Computed values

Pd5B in Cm; r²SCAN; elastic constant (C46): -18.8 GPa
Zr8Co2Ni in C2/m; r²SCAN; elastic constant (C11): 146 GPa; elastic constant (C12): 94.6 GPa; elastic constant (C13): 81.0 GPa; elastic constant (C22): 155 GPa; elastic constant (C23): 89.3 GPa; elastic constant (C33): 157 GPa
SrCo2Ga in P6_3/mmc; r²SCAN; elastic constant (C11): 192 GPa; elastic constant (C12): 77.8 GPa; elastic constant (C13): 9.8 GPa; elastic constant (C33): 122 GPa; elastic constant (C44): 7.7 GPa
Fe7Ga3 in C2/m; r²SCAN; elastic constant (C44): 132 GPa; elastic constant (C55): 52.1 GPa; elastic constant (C66): 128 GPa; elastic constant (C15): 3.4 GPa; elastic constant (C25): 6.7 GPa; elastic constant (C35): 2.0 GPa
Y4Co4Al in C2/m; r²SCAN; elastic constant (C11): 84.2 GPa; elastic constant (C12): 63.9 GPa; elastic constant (C13): 59.9 GPa; elastic constant (C22): 125 GPa; elastic constant (C23): 62.9 GPa; elastic constant (C33): 121 GPa
DyRhGe in Pnma; r²SCAN; elastic constant (C44): 77.2 GPa; elastic constant (C55): 56.6 GPa; elastic constant (C66): 67.6 GPa
Sr2MgAg2 in C2/m; r²SCAN; elastic constant (C44): 16.4 GPa; elastic constant (C55): 16.1 GPa; elastic constant (C66): 20.5 GPa; elastic constant (C15): -2.2 GPa; elastic constant (C25): 1.2 GPa; elastic constant (C35): -3.2 GPa
Nd3GaO6 in Cmc2_1; r²SCAN; elastic constant (C11): 224 GPa; elastic constant (C12): 81.8 GPa; elastic constant (C13): 92.9 GPa; elastic constant (C22): 217 GPa; elastic constant (C23): 93.1 GPa; elastic constant (C33): 262 GPa
La4GaTe3 in P2/c; r2SCAN+rVV10; elastic constant (C46): 20.4 GPa
Hf3Ge2 in P4/mbm; r²SCAN; elastic constant (C11): 284 GPa; elastic constant (C12): 65.5 GPa; elastic constant (C13): 93.1 GPa; elastic constant (C33): 220 GPa; elastic constant (C44): 108 GPa; elastic constant (C66): 79.3 GPa
Rh2TiAl in Fm-3m; r²SCAN (remark: elastically unstable); elastic constant (C11): 185 GPa; elastic constant (C12): 229 GPa; elastic constant (C44): 103 GPa
Pr2MoB2O9 in P-1; r²SCAN; elastic constant (C11): 134 GPa; elastic constant (C12): 60.7 GPa; elastic constant (C13): 54.1 GPa; elastic constant (C22): 210 GPa; elastic constant (C23): 59.2 GPa; elastic constant (C33): 134 GPa
CaMnGe2O7 in C2; r2SCAN+U; elastic constant (C46): 15.2 GPa
Ba2SrGe12O27 in C2; r²SCAN; elastic constant (C44): 46.1 GPa; elastic constant (C55): 52.2 GPa; elastic constant (C66): 40.7 GPa; elastic constant (C15): -4.2 GPa; elastic constant (C25): 2.4 GPa; elastic constant (C35): -0.2 GPa
Ag(O2)F in P21; r2SCAN+rVV10; elastic constant (C46): -1.2 GPa
8-MnP4 in C2/c; r²SCAN; elastic constant (C44): 110 GPa; elastic constant (C55): 100 GPa; elastic constant (C66): 169 GPa; elastic constant (C15): 13.1 GPa; elastic constant (C25): 1.4 GPa; elastic constant (C35): 17.4 GPa